PtPd₇Ge₄Si₄ (Cm), far configuration by MACE-MPA-0 (machine-learned potential) -> interaction energy of the pair (negative for attraction) -0.172 eV
LuIn8As9 (Cm), close pair by r²SCAN0+SOC (remark: doubtful: it includes the strain energy of another functional's geometry) -> interaction energy of the pair (negative for attraction) -0.038 eV
Sn₂Zn₂Cu₄CSe₇ (P1), close dopant pair by r2SCAN meta-GGA (remark: doubtful) -> interaction energy of the pair (negative for attraction) 0.070 eV
W₇FeB₄ (C2/m), close dopant pair by SevenNet-0 (machine-learned potential) -> interaction energy of the pair (negative for attraction) 0.142 eV
Ta8CaPd7 (Cm), close pair by HSE06 hybrid DFT (remark: doubtful: it includes the strain energy of another functional's geometry) -> interaction energy of the pair (negative for attraction) -0.441 eV
Ga7Al7O12F2 (P-1), close pair by r²SCAN+SOC (remark: doubtful: it includes the strain energy of another functional's geometry) -> interaction energy of the pair (negative for attraction) -0.125 eV
Ga₉Au₂Cu₁₀Mg₃Ca₆ (P2), far configuration by vdW-DF2 (remark: doubtful: it includes the strain energy of another functional's geometry) -> interaction energy of the pair (negative for attraction) -0.515 eV
Sn₂Sr₄PO₇ (Cm), close dopant pair by MS0 (remark: doubtful: it includes the strain energy of another functional's geometry) -> interaction energy of the pair (negative for attraction) -3.834 eV